1. wurtzite-structure AlN containing 12.5 at.% zinc and 12.5 at.% silicon relative to total cations, stress-free, one quasi-random Al36Zn6Si6N48 cell: r²SCAN ε11^S (static, ⊥ c) 8.41, c-axis static dielectric constant, strain-clamped 9.71
2. wurtzite AlN with Ca on 8.33% of the cation sites and Hf on 8.33% of the cation sites, (0001) film at -3% biaxial strain, one quasi-random Al40Ca4Hf4N48 cell: LDA (remark: not checked against measurements) ε11^S (static, ⊥ c) 8.85, c-axis static dielectric constant, strain-clamped 10.73
3. wurtzite-structure AlN containing 4.17 at.% indium and 4.17 at.% lanthanum relative to total cations, stress-free, one quasi-random Al44In2La2N48 cell: r²SCAN+rVV10 ε11^S (static, ⊥ c) 8.74, c-axis static dielectric constant, strain-clamped 10.27
4. arsenic-substituted Al0.67Sc0.33N in the wurtzite structure at an anion-site concentration of 2.08%, stress-free, one quasi-random Al32Sc16N47As cell: PBEsol ε11^S (static, ⊥ c) 10.34, c-axis static dielectric constant, strain-clamped 14.49
5. wurtzite-structure Al0.75Sc0.25N with 4.17% of its cation sites occupied by Y, stress-free, one quasi-random Al34Sc12Y2N48 cell: r²SCAN ε11^S (static, ⊥ c) 9.44, c-axis static dielectric constant, strain-clamped 12.50
6. wurtzite-structure GaN containing 16.7 at.% calcium and 16.7 at.% silicon relative to total cations, (0001) film at +2% biaxial strain, one quasi-random Ga32Ca8Si8N48 cell: PBEsol (remark: not checked against measurements) ε11^S (static, ⊥ c) 12.20, c-axis static dielectric constant, strain-clamped 12.65
7. wurtzite-structure AlN containing 16.7 at.% magnesium and 8.33 at.% tantalum relative to total cations, (0001) film at -2% biaxial strain, one quasi-random Al36Mg8Ta4N48 cell: LDA (remark: not checked against measurements) ε11^S (static, ⊥ c) 8.64, c-axis static dielectric constant, strain-clamped 10.27
8. wurtzite-structure Al0.67Sc0.33N with 16.7% of its cation sites occupied by La, stress-free, one quasi-random Al24Sc16La8N48 cell: PBEsol ε11^S (static, ⊥ c) 14.28, c-axis static dielectric constant, strain-clamped 17.82